First-principles data

Within rev-vdW-DF2, the (110) surface of orthorhombic WSnS3Se (#44) (film thickness 15.3 Å) is found to have a DOS within ~0.2 eV of EF of 0.407 states/eV per atom.
orthorhombic Pd2PtGe2 (#36) was studied in PBEsol, where its DOS within ~0.2 eV of EF equals 0.354 states/eV per atom.
The (100) surface of tetragonal LaNb2Al4 (#139) (film thickness 10.5 Å) was studied in r²SCAN, where its DOS within ~0.2 eV of EF equals 0.663 states/eV per atom.
Within optB88-vdW, the (100) surface of tetragonal Fe2ZrSi2 (#139) (film thickness 7.6 Å) is found to have a DOS within ~0.2 eV of EF of 0.863 states/eV per atom, a spin polarization ratio near the Fermi energy of -33.77 % and a largest local spin magnetic moment μ_spin of 1.540 μB.
Within PBEsol, the (010) surface of monoclinic Ba2YS3 (#12) (film thickness 18.9 Å) is found to have a DOS within ~0.2 eV of EF of 0.312 states/eV per atom.
The (10-10) surface of hexagonal CaAuAl (#189) (film thickness 6.2 Å) was studied in PBEsol (remark: doubtful), where its DOS within ~0.2 eV of EF equals 0.544 states/eV per atom.
Within HSE06, the (110) surface of tetragonal LaPd2GeSb (#129) (film thickness 8.9 Å) is found to have a DOS within ~0.2 eV of EF of 0.443 states/eV per atom.
Within HSE06, the (110) surface of orthorhombic FeIrCo4 (#47) (film thickness 6.2 Å) (remark: not the ground state) is found to have a DOS within ~0.2 eV of EF of 0.294 states/eV per atom, a spin polarization ratio near the Fermi energy of -27.96 % and a largest local spin magnetic moment μ_spin of 3.219 μB.
The (11-20) surface of hexagonal TaW2MoP4 (#187) (film thickness 4.8 Å) was studied in PBEsol, where its DOS within ~0.2 eV of EF equals 0.380 states/eV per atom.
Within r²SCAN, the (010) surface of monoclinic ZrTi4Ir (#12) (film thickness 4.5 Å) is found to have a DOS within ~0.2 eV of EF of 1.363 states/eV per atom.
Within HSE06, the (110) surface of B2 LaAg (film thickness 15.9 Å) is found to have a DOS within ~0.2 eV of EF of 0.805 states/eV per atom.
Within PBEsol, the (11-20) surface of rhombohedral Co2Pt2Ni3 (#166) (film thickness 3.9 Å) is found to have a DOS within ~0.2 eV of EF of 1.584 states/eV per atom and a largest local spin magnetic moment μ_spin of 2.028 μB.
tetragonal LaRuGe3 (#107) was studied in r²SCAN, where its DOS within ~0.2 eV of EF equals 0.376 states/eV per atom.
Within PBEsol, the (11-20) surface of rhombohedral HfInSe2 (#160) (film thickness 5.4 Å) is found to have a DOS within ~0.2 eV of EF of 0.392 states/eV per atom.
The (010) surface of orthorhombic Sc3Ru2Co (#65) (film thickness 19.9 Å) was studied in BEEF-vdW, where its DOS within ~0.2 eV of EF equals 0.741 states/eV per atom.
Within r²SCAN, a (001)-oriented slab of ScTiSi (~7 Å thick, indexed on the ordered crystal's axes, outermost Sc replaced by Zr) (remark: doubtful) is found to have a DOS within ~0.2 eV of EF of 1.094 states/eV per atom.
The (101) surface of tetragonal Ni4CuAl5 (#123) (film thickness 8.5 Å) was studied in HSE12, where its DOS within ~0.2 eV of EF equals 0.329 states/eV per atom.
tetragonal VRuCoGa (#99) was studied in r²SCAN, where its DOS within ~0.2 eV of EF equals 0.522 states/eV per atom, its Fermi velocity averaged over the Fermi surface equals 2.031 10⁵ m/s, its spin polarization ratio near the Fermi energy equals 83.19 % and its largest local spin magnetic moment μ_spin equals 1.049 μB.
The (100) surface of monoclinic Co7Ga3 (#12) (film thickness 11.3 Å) was studied in HSE06 (remark: doubtful: the cells may differ in a second way, such as a distortion that only some of them made, so their differences needn't come from the stated change), where its DOS within ~0.2 eV of EF equals 0.191 states/eV per atom, its spin polarization ratio near the Fermi energy equals 36.44 % and its largest local spin magnetic moment μ_spin equals 2.042 μB.
Within r²SCAN, the (100) surface of AuIn8 (I4/mmm) (9.8 Å film) is found to have a DOS within ~0.2 eV of EF of 0.354 states/eV per atom.
The (111) surface of Se (Pm-3m) (12.9 Å film) was studied in r2SCAN+D3(BJ)-ATM (remark: doubtful), where its DOS within ~0.2 eV of EF equals 0.440 states/eV per atom.
Within PBEsol, tetragonal SrMgPt2Sn (#119) is found to have a DOS within ~0.2 eV of EF of 0.443 states/eV per atom, an isotropic shear modulus μ (Hill approximation) of 27.41 GPa, a Hill-averaged Young's modulus of 74.75 GPa, a C11 of 113.2 GPa, a C12 of 68.29 GPa and a C13 of 81.10 GPa.
Within HSE06, the (10-10) surface of hexagonal InBiO2 (#194) (film thickness 11.6 Å) (remark: doubtful) is found to have a DOS within ~0.2 eV of EF of 0.099 states/eV per atom.
Within N12, tetragonal La2Cu2Ga (#127) is found to have a DOS within ~0.2 eV of EF of 0.769 states/eV per atom.
A (11-20)-oriented slab of LaScNi2Si2 (thickness t ≈ 8 Å (ordered-cell indices)) was studied in r²SCAN, where its DOS within ~0.2 eV of EF equals 0.492 states/eV per atom.
Within r²SCAN, hexagonal Ti6ZnAs2 (#189) is found to have a DOS within ~0.2 eV of EF of 0.668 states/eV per atom.
tetragonal Zr2VSi2 (#127) was studied in PBEsol, where its DOS within ~0.2 eV of EF equals 0.576 states/eV per atom.
A (010)-oriented slab of Cu2SiS3 (~11 Å thick, indexed on the ordered crystal's axes, outermost S replaced by Te) was studied in PBEsol, where its DOS within ~0.2 eV of EF equals 0.165 states/eV per atom.
The (11-20) surface of BaPtAl2 (R3m) (10.9 Å film) was studied in r²SCAN (remark: doubtful), where its DOS within ~0.2 eV of EF equals 0.500 states/eV per atom.
Within WC, the (001) surface of tetragonal NbVB (#139) (film thickness 13.0 Å) is found to have a DOS within ~0.2 eV of EF of 0.773 states/eV per atom.
The (010) surface of HfTa2MoC4 (C2/m) (4.7 Å film) was studied in PBEsol, where its DOS within ~0.2 eV of EF equals 0.625 states/eV per atom.
The (11-20) surface of Ag3Cu (R-3m) (5.6 Å film) was studied in r²SCAN, where its DOS within ~0.2 eV of EF equals 0.353 states/eV per atom.